First-principles data

Calculations on CoPt2 (#186) with r²SCAN yield a density of 17.52 g/cm³, an energy above competing phases of 47 meV/atom, a cohesive energy of 5.47 eV/atom and a states at Fermi level of 0.82 per eV per atom. With BEEF-vdW, with faces that a learned potential relaxed and DFT didn't, we obtain for perovskite gadolinium chromite a formation energy of a 5 nm particle, from slabs that a learned potential relaxed and DFT didn't of -2.640 eV per atom. Calculations on ZnGeTeO6 (P312) with HSE yield a computed least direct gap of 4.12 eV. Calculations on Cd7HgTe8 (#216) with HSE06 with spin-orbit coupling where it matters, at 300 K yield a density-of-states mass of the holes in HSE06 of 0.76 mₑ. As measured, GeTe (R3m) has an electron affinity of 4.2 eV (2e+20 carriers per cm³, from Al-Al2O3-GeTe junction, tunnelling). Calculations on the (100) face of β-germanium telluride with r2SCAN+rVV10 (remark: the crystal distorts in a learned potential) yield a semilocal electron affinity of 4.11 eV and a semilocal ionisation energy of 4.23 eV. With r²SCAN, we obtain for the (101) surface of Rh11PdIn20Ga4Te4 (Amm2) a surface energy of 0.9 J/m². Calculations on Al7FeNb8O32 (#6) with r²SCAN yield a formation energy of -3.0 eV per atom. Calculations on CdIn4S4Se4Zn (#216) with DD-r2SCANH with spin-orbit coupling yield a computed band gap of 2.0 eV. Calculations on the (100) surface of Ga4Al2O9 (C2/m) with the study of adsorption in HSE06+D4 (starting from r2SCAN's structures) (remark: at this coverage) yield an adsorption energy of H by HSE06+D4 of 1.52 eV. Calculations on the (100) face of LiS4SiSr4 (#50) with r²SCAN yield a surface energy of 0.5 J/m². Calculations on Zn3(BO3)2 (zinc orthoborate) (#58) with HSE yield a computed least direct gap of 4.80 eV. With vdW-DF-cx, we obtain for the (010) face of AcTe3 (#63) a work function of 5.3 eV. Calculations on MnSbTa (#216) with r²SCAN yield a computed band gap of 0.0 eV. With r²SCAN, we obtain for the (11-28) face of BeCTi (#194) a surface energy of 2.9 J/m². Calculations on O33Sn8W8 (#1) with r2SCAN+U yield a formation energy of -1.9 eV per atom. With r²SCAN, we obtain for As5Co2Mn3 (#194) a formation energy of -0.3 eV per atom.